orthorhombic LuSi (space group Cmcm), complex formed by a vacant Lu site and a C interstitial defect, in a hole beside the vacant site; PBEsol (remark: not checked against measurements; probably only metastable against splitting into two defects); formation energy relative to that of C's most stable site (extreme Lu-rich limit, where a native defect costs no energy) 6.04 eV; formation energy relative to that of C's most stable site (extreme Si-rich limit, where a native defect costs no energy) 1.43 eV; formation energy relative to that of C's most stable site (chemical potentials midway between their two extremes) 3.20 eV
H_i defect in amorphous In-Sn-Zn oxide, cation ratio In:Sn:Zn = 1:1:1, mean over O sites bonded to 1 Sn + 3 Zn; r²SCAN (remark: a learned potential made the glass; not checked against measurements); energy relative to the average O site (charge +1) -0.15 eV
hydroxylated wurtzite ZnO(0001), with 5.6 bridging OH per nm², surface Zn atom (bonded to 3 O, and to N of the adsorbate; 1.3 Å below the adsorbate-free surface's top heavy atom) beside intact adsorbed HNMe2, coverage 0.92 per nm²; PBEsol ΔSCF on r2SCAN+rVV10 geometries (remark: the slab has an unscreened polarization field; the slab's own field lowers the top's lines by roughly 0.2 eV against the substrate's; a bond of the surface opens); core-level Zn 2p3/2 binding-energy shift (relative to the substrate's own line) 0.16 eV
otherwise H-saturated Si(111), reaction AsH2C(CH3)3(g) → AsHC(CH3)3* + H* (dissociative adsorption) at two neighbouring top atoms (bare Si and bare Si), 1.15 nm² cell; RPBE//r2SCAN+rVV10 (remark: r2SCAN+rVV10 missed its lab check on barriers); activation barrier (from the adsorbed state) 0.05 eV; transition-state energy (relative to the separated reactants) -0.38 eV; reverse barrier 1.45 eV